Computed values

Ca4Mn2As2Se3 [P-3m1]; r²SCAN+rVV10; V/N: 23.8 Å3/atom
K2Ti(BO3)2 [R-3m]; r2SCAN; V/N: 11.8 Å3/atom